reaction of BCl3 with SiH4 to form BCl2SiH3 and HCl in the gas phase / transition-state theory with Eckart tunneling on ωB97M-V//ωB97X-D3(BJ) (remark: not checked against measurements) / log10 per-collision reaction probability (HPL, 100 °C): -29.7 / log10 per-collision reaction probability (HPL, 200 °C): -24.1 / log10 per-collision reaction probability (HPL, 300 °C): -20.4 / log10 per-collision reaction probability (HPL, 400 °C): -17.7
amorphous oxide with a metal composition of In:Ga:Zn = 2:2:1, O atom (bonded to 3 In and 1 Zn at 1.96 to 2.18 Å), defect-free quenched configuration #8 / HSE06 on r²SCAN geometries (remark: such values missed their lab check; a learned potential made the glass) / C_Q (e²qQ/h) of ¹⁷O: 1.21 MHz
gaseous GaMe2(CH2SiMe3), name: dimethyl(trimethylsilylmethyl)gallium / ωB97M-V//ωB97X-D3(BJ) (remark: not checked against measurements; the ion is at best metastable) / electron affinity (adiabatic): -0.04 eV / anion vertical detachment energy: 0.74 eV
gaseous OsCl3⁺, triplet, cation of: osmium trichloride / PBE0-D3(BJ)//ωB97X-D3(BJ) / quintet–triplet electronic energy gap (E_Q − E_T): 0.43 eV
the gas-phase dissociative electron attachment e⁻ + SiBr(NMe2) → Si(NMe2)⁻ + Br / B2GP-PLYP-D3(BJ)//ωB97X-D3(BJ) (remark: not checked against measurements; a ground state's spin is unsure) / thermochemical onset at 0 K: 3.70 eV
the reaction SiIN(C(CH3)(NCH(CH3)2))(CH(CH3)2)* → SiN(C(CH3)(NCH(CH3)2))(CH(CH3)2)* + I* on Si-terminated NiSi2(111) / RPBE//rev-vdW-DF2 (remark: not checked against measurements) / reaction energy with each species adsorbed separately: -0.46 eV
monoclinic HfO2 in P21/c, Rh on Hf's site, net spin 1 μB at charge -4 and 0 μB at charge -5 / r²SCAN (remark: one charge is never the lowest (negative U); such barriers missed their lab check, and real ones can be far lower) / classical activation energy for electron capture at charge -4, from the CC diagram: 0.14 eV / Marcus barrier for electron capture in charge state -4: 0.10 eV
gaseous SbHCl2, name: dichlorohydridoantimony / ωB97M-V//ωB97X-D3(BJ) (remark: not checked against measurements) / vertical IE: 10.18 eV / adiabatic ionization energy (rearranged cation): 9.07 eV / vertical EA: 0.26 eV / electron affinity (adiabatic): 1.83 eV / anion vertical detachment energy: 3.61 eV
Al3Ta(110)-Al surface carrying an atomic Br adlayer, 1.4 nm² of surface per periodic cell / RPBE//rev-vdW-DF2 (remark: not checked against measurements) / mean reaction energy per adsorbate for forming the adlayer from Br2(g), at 0.7 nm⁻²: -1.92 eV / mean reaction energy per adsorbate for forming the adlayer from Br2(g), at 2.9 nm⁻²: -1.81 eV / mean reaction energy per adsorbate for forming the adlayer from Br2(g), at 4.3 nm⁻²: -1.75 eV
pristine Ru(0001), O atom (in O3Ru; bonded to Ru, and to Ru of the surface) of the adsorbed product of the step RuO4 → RuO3* + O*, adsorbed at a surface density of 0.99 × 10¹⁴ per cm² / RPBE ΔSCF on r²SCAN+rVV10 geometries (remark: its lab check passed, but had no case like this; the product may have lower forms) / BE(O 1s) relative to the Fermi edge with single-line experimental calibration: 529.50 eV
bare RuAl(110), O atom (bonded to C, and to Ru of the surface; one of 2 alike) of intact adsorbed CoCp(CO)2, coverage 1.00 per nm² / PBEsol ΔSCF on r²SCAN+rVV10 geometries (remark: its lab check passed, but had no case like this) / BE(O 1s) relative to the Fermi edge with single-line experimental calibration: 531.01 eV
the reaction CH2C* → CHC* + H* on Rh(211) / r²SCAN+rVV10//rev-vdW-DF2 (remark: not checked against measurements; the slab's lower magnetic state isn't used) / reaction energy with each species adsorbed separately: -0.59 eV
gas-phase dissociative ionization e⁻ + CrO2H(OiPr) → Cr(O)H(OiPr)⁺ + O + 2 e⁻ / B2GP-PLYP-D3(BJ)//ωB97X-D3(BJ) (remark: not checked against measurements; the double hybrid and the other functionals disagree; spin-contaminated) / thermochemical onset at 0 K: 15.45 eV
gaseous NbO(NEtMe)3 / PBE0-D3(BJ) / coordination bond length Nb-O, central atom to ligand: 1.702 Å / coordination bond length Nb-N, central atom to ligand: 1.992 Å / central Nb atomic charge from intrinsic atomic orbitals: 1.50 e / q_Bader(Nb), central atom: 2.50 e
commensurately strained Al0.25Ga0.75N on (0001) GaN, Ga atom (bonded to 1 H at 1.83 Å and 4 N at 1.97 to 2.03 Å; bonded to the added H; 6.1 Å into the GaN from the interface at the Ga face (0001) of GaN) at interstitial H (charge -1; 5.5 Å into the GaN from the interface at the Ga face (0001) of GaN) in a stack / r²SCAN ΔSCF on HSE06 geometries (remark: atoms' shifts narrowly missed their lab check; one small model of the interface; the alloy is an ordered stand-in) / Ga 2p core-level shift (CLS) from the mean binding energy inside the GaN in the absence of the defect: -0.69 eV
sublimation Ga2(mmp)2(Me)4(s) → Ga2(mmp)2(Me)4(g), molecular solid in P21/c, primitive cell of 2 formula units, assumed to pack like the corresponding indium compound / PBE0-D4//rev-vdW-DF2 (remark: the same calculation in rev-vdW-DF2 missed its lab check on differences between like compounds) / energy of sublimation in the static-lattice approximation: 105.4 kJ mol⁻¹ / ΔH_subl at T = 298 K: 100.5 kJ mol⁻¹ / D4 term of the sublimation energy excluding zero-point and thermal effects: 120.3 kJ mol⁻¹
Ni3Si in Pm-3m, N trapped at a vacancy of Si, N coordinated by 1 Si and 4 Ni / PBEsol on rescaled r²SCAN geometries (remark: not checked against measurements) / interstitial N–vacancy binding energy without zero-point correction (positive = attractive): 1.02 eV / N–vacancy binding energy (relative to interstitial N, positive for attraction, with r2SCAN ZPE correction): 1.05 eV
aqueous conversion of [Fe(C3H4N2)(OH)(H2O)4]⁺ (octahedral, quintet, ligand bound by 1 ring N, protonated at ring N) to [Fe(C3H4N2)(OH)(H2O)2]⁺ (tetrahedral, quintet, ligand bound by 1 ring N, protonated at ring N), balanced by liquid water; ligand, in any protonation state: pyrazole / LC-ωPBE-D3(BJ)/SMD//B3LYP-D4 with no outer waters (remark: not checked against measurements) / standard Gibbs free energy change at 25 °C: 3.2 kJ mol⁻¹
HfO2:Ba (3.12 cat%) in the monoclinic P21/c phase with compensating V_O on 1.56% of sites, ε_xx = ε_yy = 0% referred to the polar phase's (111) plane, this phase's own lowest-energy orientation, one SQS realization, Hf31BaO63 / r²SCAN+rVV10 (remark: not checked against measurements; the monoclinic phase is strongly distorted) / theoretical energy band gap (counting any defect levels): 4.47 eV
O-deficient site (V_O) with added N close to the a-SiO2/a-InGaZnO4 interface, in the amorphous InGaZnO4, 0.8 Å away from interface 1 / HSE (remark: one site in one model; the passivant doesn't stay bonded at the defect; its depth differs with its charge; this method missed its lab check) / isotropic N-14 hyperfine coupling constant of the atom with the largest spin density, charge state +4: 14.1 MHz
anatase TiO2 supercell of 16 formula units with 1 Ti replaced by Zn and 1 O vacancy, lowest arrangement found, stress-free, space group Pm, the ideal anatase cell's axes a ≤ b, single domain at 0 K and fixed strain / GGA-PBEsol (remark: the same calculation in r2SCAN+rVV10 missed its lab check; the cell is polar, so this may be a frozen ferroelectric's response) / effective dielectric constant along the b axis over a ±1 MV/cm field range: 63.0 / induced polarization along b at 1 MV/cm (stiffer sense): 5.39 μC/cm² / energy-storage density W at E = 1 MV/cm (E ∥ b, stiffer polarity): 2.62 J/cm³ / field-induced polarization at 1 MV/cm along b in the softer sense: 5.58 μC/cm² / energy storage density at 1 MV/cm along b, in the softer direction: 2.74 J/cm³
the aqueous cleavage of the Si-Si bond of SiH2(OH)-SiH2BH3⁻ (a cluster model of boron-doped silicon) by HF, 3 further explicit waters, etchant at 1 mol/L, associative path / ωB97M-V/C-PCM//B3LYP-D4 (remark: this method missed its lab check) / Gibbs free energy of the reactant complex relative to the separated reactants at 25 °C: 17.2 kJ mol⁻¹ / free energy of the adduct intermediate relative to the isolated reactants at 25 °C: 76.2 kJ mol⁻¹ / G(TS2) − G(separated reactants) for Si–Si cleavage with H transfer at 25 °C: 140.2 kJ mol⁻¹ / Gibbs free energy change from the separated reactants to the product complex at 25 °C: -100.8 kJ mol⁻¹
BaCd4Pt2 in P42/mnm, r²SCAN geometry / LAK + Boltzmann transport with a constant relaxation time (remark: the same calculation in r2SCAN missed its lab check on Hall coefficients for a constant mean free path) / ordinary low-field Hall coefficient R_H for B ∥ a at 295 K (negative for electrons): 1.95 ×10⁻¹⁰ m³/C / low-field ordinary Hall coeff. (295 K, B ∥ c, n-type negative): 4.40 ×10⁻¹⁰ m³/C / ordinary Hall coefficient R_0 in the weak-field limit at 295 K, averaged over directions (negative for electron-like carriers): 2.77 ×10⁻¹⁰ m³/C
gaseous CoHCl, name: chlorohydridocobalt / ωB97X-D3(BJ) / zero-point vibrational energy (ZPVE): 0.180 eV